Simulation summary

gaseous Ru(PF3)5 | PBE0-D3(BJ) | shortest Ru-P distance from center to ligand: 2.220 Å | maximum ruthenium-phosphorus bond distance, central atom to ligand: 2.235 Å | IAO atomic charge at the Ru center: -0.30 e | q<sub>Bader</sub> of the central Ru: -0.12 e